amorphous In-Ga-Zn oxide (In:Ga:Zn = 1:3:6), Zn atom (neighbours O at 1.85, 1.93, 1.95 and 2.00 Å; nearest metal Zn at 2.82 Å; 5.89 Å from the defect) at an O vacancy holding one H (charge 0; as H on metal; the missing O was bonded to 1 Ga and 3 Zn; nearest metals Zn at 1.5 Å, Ga at 2.0 Å, Zn at 2.5 Å, Ga at 3.1 Å and Zn at 3.1 Å)
functional: r²SCAN
remark: not checked against measurements; a learned potential made the glass; the isotropic part lacks core polarization; this form is never the stable one in HSE06
isotropic part of the ⁶⁷Zn hyperfine interaction: 10.5 MHz
⁶⁷Zn hyperfine tensor eigenvalue closest to zero: 9.4 MHz
⁶⁷Zn hyperfine principal value (intermediate in magnitude): 9.8 MHz
largest-magnitude principal value of the ⁶⁷Zn hyperfine tensor: 12.2 MHz

an intermediate of the gas-phase ligand exchange TaF5 + Ga(CH3)3 → Ta(CH3)F4 + Ga(CH3)2F, singlet, with both the old and the new bonds
functional: PBE0-D3(BJ)//ωB97X-D3(BJ)
remark: not checked against measurements
H_rel (298 K, separated reactants as zero): -55.0 kJ mol⁻¹

reaction Ti(N(CH3)2)2Cl2* → Ti(N(CH3)2)2Cl* + Cl* on Si-terminated C54-TiSi2(111) precovered with 5.1 I per nm², 1.36 nm² cell
functional: optB88-vdW//rev-vdW-DF2
remark: the same calculation in rev-vdW-DF2 missed its lab check on clean surfaces' barriers; the barrier may be too high, as the path starts above the reactants' lowest state; the layer rearranges into a higher form than its reference, and a lower one may exist; any barrier to entering the layer is left out
E_TS relative to the gas-phase reactant: -0.49 eV

a-GaZnO (Ga:Zn = 2:1), Ga atom (with a share of the trapped electrons; neighbours O at 1.89, 1.91 and 1.97 Å; nearest metal Ga at 2.53 Å; 3.12 Å from the defect) at an O vacancy holding one H (charge -1; as H on metal; the missing O was bonded to 2 Ga and 1 Zn; nearest metals Ga at 1.8 Å, Ga at 1.9 Å, Ga at 3.1 Å, Ga at 3.1 Å and Zn at 3.3 Å)
functional: r²SCAN
remark: such values missed their lab check; a learned potential made the glass; metals trap two of the electrons
⁷¹Ga C_Q: -19.8 MHz
EFG tensor asymmetry: 0.33

the reaction Ru(Me-amd)2(CO)* → Ru(Me-amd)2* + CO* on Al/Ru-terminated RuAl(110), Me-amd: N,N'-dimethylacetamidinate
functional: harmonic transition-state theory on optB88-vdW//rev-vdW-DF2
remark: the same calculation in rev-vdW-DF2 missed its lab check on barriers; the saddle has no imaginary mode on a rigid slab; the barrier may be too low, as DFT didn't follow the whole path
log10 of the forward rate coefficient in s⁻¹ at 200 °C: 12.5
log10 of the forward rate coefficient in s⁻¹ at 300 °C: 12.7
log10 of the forward rate coefficient in s⁻¹ at 400 °C: 12.8
lg(k_rev/s⁻¹) at 300 °C, site-normalised, unit coverages: 4.9

bare Pt(111), C atom (in C6H18HfN3; bonded to 3 H and N; one of 6 alike) of the adsorbed product of the step Hf(NMe2)4 → Hf(NMe2)3* + NMe2*, coverage 0.94 per nm²
functional: r²SCAN+rVV10
remark: the program warned about the relaxation's electronic state; the product may have lower forms
C-H bond length (min): 1.09 Å
longest C–H bond length: 1.10 Å
C–N bond length: 1.45 Å
height above the topmost non-hydrogen atom of the adsorbate-free surface: 5.0 Å

ordered Hf0.5Zr0.5O2 (Pc, #7), Sc-La pair (Sc_Hf–La_Zr), polar orthorhombic phase, Hf and Zr in alternate (001) planes, charge -1, spin 1/2, about C1 symmetry, nucleus: La with 8 O at 2.30 to 2.93 Å, part of the defect, 2.31 Å from the atom with the most spin
functional: r²SCAN on HSE06 geometries
remark: this charge is never the stable one; the isotropic part lacks core polarization
A_iso(¹³⁹La): 147 MHz
anisotropic ¹³⁹La hyperfine coupling constant b (A∥ = a + 2b): 50.7 MHz

a-InZnO (In:Zn = 1:2), O atom (neighbours Zn at 1.94 Å (which has 4 O), Zn at 1.95 Å (4 O), Zn at 2.06 Å (4 O), In at 2.07 Å (5 O)), defect-free, quenched sample 6, 1 eV broadening, energy scale calibrated to ZnO's measured peak
functional: r²SCAN with a full core hole
remark: not checked against measurements; a learned potential made the glass
oxygen K-edge photoabsorption cross section at peak 1 of 2: 1.04 Mb
σ_abs at O K-edge peak 2 of 2: 0.48 Mb

charge-compensated Y-doped tetragonal Hf0.75Zr0.25O2 (P42/nmc) with Y on 12.5% of cation sites and vacancies on 3.12% of O sites, stress-free, one quasi-random Hf21Zr7Y4O62 cell
functional: r²SCAN
remark: the same calculation in r2SCAN+rVV10 missed its lab check; the tetragonal cell has distorted in this method
energy relative to the polar orthorhombic Pca2_1 phase: -0.9 meV per formula unit

GaAs (110) surface, bare before adsorption, with 17.7 × 10¹⁴ F atoms/cm² adsorbed, removal of one surface atom as AsF3(g), 1.35 nm² cell
functional: r²SCAN+rVV10
remark: not checked against measurements; a rebuilt layer, which a real surface needn't reach; an upper bound
ΔE_removal at the most favorable site found, with any ligands drawn from the surface: 1.33 eV

the gas-phase silylation HfI4 + Si2Cl6 → Hf(SiCl3)I3 + SiCl3I
functional: ωB97M-V//ωB97X-D3(BJ)
remark: not checked against measurements
ΔH‡ (298 K, singlet path, vs. separated reactants): 180.4 kJ mol⁻¹

amorphous SiO2 on amorphous InGaZnO4, added N atom (bonded to 1 Si at 1.70 Å, 2 Zn at 1.95 to 2.18 Å and 1 In at 2.15 Å; 0.2 Å into the amorphous InGaZnO4 from the interface) at an O vacancy with 2 N in place of 2 O beside it (charge +2; 1.1 Å into the amorphous InGaZnO4 from the interface) in a stack
functional: HSE06 ΔSCF
remark: atoms' shifts narrowly missed their lab check; one small model of the interface; includes a wider rearrangement of the stack; an unsure alignment
N 1s core level to amorphous InGaZnO4 VBM energy separation (calibrated to one measured peak): 393.86 eV

amorphous multicomponent oxide with In, Ga and Zn cations in a mole ratio of 10:1:1, O atom (of a hydroxyl; neighbours In at 2.13 Å (which has 5 O), In at 2.16 Å (6 O); H at 0.986 Å; 0.99 Å from the defect) at interstitial H (charge -1; as a hydroxyl; nearest metals In at 2.4 Å, In at 2.5 Å, In at 2.7 Å, In at 2.9 Å and Ga at 3.2 Å)
functional: HSE06 on r²SCAN geometries
remark: such values missed their lab check; a learned potential made the glass; it may ionize in a larger cell; metals trap two of the electrons, and in HSE06 such forms are almost never as stable as charge +1; includes a lasting rearrangement of the glass
C_Q(¹⁷O): -4.14 MHz
EFG tensor asymmetry: 0.71

fluorine-covered α-cristobalite SiO2(101) at 4.9 F atoms/nm², etch step (*O)3SiF + H(g) → (*O)2SiF• + *OH (H• breaking the Si-O back bond, from the O side), 1.63 nm² cell
functional: r²SCAN+rVV10
calculated thin-slab energy gap before the reaction step, taking surface states into account: 7.07 eV
calculated electronic gap of the thin slab model at the TS geometry, counting surface states: 2.42 eV
calculated HOMO–LUMO gap of the thin slab with the reaction products adsorbed, including surface states: 2.85 eV

V_N + H near the Al2SiO5/GaN(0001) interface, 1.5 Å into the GaN from interface 1, the Ga face, (0001), of GaN against Al2SiO5
functional: HSE06
remark: one site in one model; the passivant doesn't stay bonded at the defect; its depth differs with its charge; this method missed its lab check
69Ga isotropic hyperfine interaction at the main spin-bearing atom, charge state +3: 2218.9 MHz

m-HfO2, W-Si pair (W_Hf–Si_Hf), net spin 0 μB at charge +2 and 1 μB at charge +1
functional: r²SCAN
remark: the host also self-traps holes; such barriers missed their lab check, and real ones can be far lower
classical barrier to hole trapping by the defect in charge state +1, from configuration-coordinate curves: 0.97 eV
ΔE_b for h⁺ capture (Marcus), initial charge state +1: 0.88 eV

prereaction complex for the ligand exchange RuH2Cl2(g) + AlH3(g) → RuH3Cl(g) + AlH2Cl(g), triplet
functional: ωB97X-D3(BJ)
Al-Cl internuclear distance for the bond formed in going from reactants to products: 3.95 Å
Mayer bond order of the new Al–Cl bond made by the reaction: 0.03

alpha-Al2O3 (R-3c, #167), La-C pair (La_Al–C_Al), charge -2, spin 1/2, about C1 symmetry, nucleus: Al with 3 O at 1.80 to 1.88 Å and 1 C at 2.11 Å, 2.11 Å from the atom with the most spin
functional: PBEsol on HSE06 geometries
²⁷Al nuclear quadrupole coupling constant (NQCC): 5.38 MHz
Voronoi spin population of the atom: 0.017 electrons

B1 MgO, Sc-Ga pair (Sc_Mg–Ga_Mg), charge 0, atom: O with 4 Mg at 1.90 to 2.15 Å, 1 Sc at 2.11 Å and 1 Ga at 2.47 Å, 2.1 Å from the defect
functional: r²SCAN ΔSCF
remark: such values missed their lab check
ΔE_B(O 1s) relative to the perfect crystal: -0.96 eV
initial-state term of ΔE_B(O 1s) (defective minus perfect crystal): -0.49 eV
core-hole screening component of the oxygen 1s XPS chemical shift vs. the defect-free crystal: -0.47 eV

chd ligand loss on Ru(10-11) (Ru(C6H6)(chd)* → Ru(C6H6)* + chd*), chd: 1,3-cyclohexadiene
functional: optB88-vdW//rev-vdW-DF2
remark: this method puts whole depositions too far uphill; an adsorbate's ring lies on the surface, and has nearly left its metal
energy of reaction with all species adsorbed separately: -2.81 eV

reaction AlCl3* → AlCl2* + Cl* on Al-terminated γ-TiAl(110) precovered with 8.8 Cl per nm², 1.37 nm² cell
functional: RPBE//rev-vdW-DF2
remark: the surface itself rearranges; the layer rearranges into a higher form than its reference, and a lower one may exist; an adsorbed state may be short-lived; the layer has a lower arrangement that the search missed; the search may have missed a lower arrangement of the layer; may include a further rebuilding of the surface; the layer is metastable; only an estimate, as no saddle converged; the reactant is unbound in this method, so this means little
intrinsic activation energy of the surface step, from the adsorbed reactant: 1.22 eV

(111) surface of aluminum, initially bare, with 21.8 oxygen atoms added per square nanometer, recoil ejection of O from the surface, kick along the outward normal to the O atom, which has 3 O-Al bonds to the surface and is outermost, 0.83 nm² cell at 0 K
functional: r²SCAN
remark: this method missed its lab check on differences between elements' cohesive energies
E_removal (neutral O to infinite separation, unrelaxed): 9.56 eV

Si–O bond cleavage in Si(OSiH3)(OH)2-OSiH3 (a cluster model of SiO2) by HF2⁻ in aqueous solution, 6 further explicit waters, etchant at 1 mol/L, associative path
functional: LC-ωPBE-D3(BJ)/SMD//B3LYP-D4
remark: this method missed its lab check
activation free energy at 25 °C (largest rise from the reactants or any earlier minimum): 46.9 kJ mol⁻¹
per-bond log10 TST rate (rate in s⁻¹) for 1 M etchant at T = 25 °C: 4.6

4H-SiC (P63mc, #186), N-S pair (N_i–S_C), on the hexagonal site of C, net spin 1 μB at charge 0 and 0 μB at charge -1, in a metastable form at charge -1
functional: HSE06
remark: one charge is never the lowest (negative U); one charge would lose its carrier to a band; such energies were too low in their lab check
vertical optical ionization energy, electron to the conduction band, initial charge state -1: 0.36 eV
vertical optical emission energy, defect to valence band, charge -1 before capture: 2.78 eV